Computed values

transition-state theory on HSE06-D3(BJ)//r²SCAN+rVV10 gives the reaction O-H* + HfI4 → O-HfI3* + HI at a full inhibitor layer of butylphosphonic acid (bound by BuPO3H2 + OH* → PC4H10O3* + H2O; 3.4 per nm²) on amorphous SiO2 with 4.1 OH per nm² (1.45 nm² cell, gas at 10 Pa) (remark: not checked against measurements; an unconfirmed saddle; one patch of a glass that a learned potential made; the separated products may be too high; the slab has a lower form; with estimated vibrations) a log10 of the net rate per site in s⁻¹ at 150 °C, ignoring competing reactions of -19.5, a log10 of the net rate per site in s⁻¹ at 250 °C, ignoring competing reactions of -13.3 and a log10 of the net rate per site in s⁻¹ at 350 °C, ignoring competing reactions of -9.1.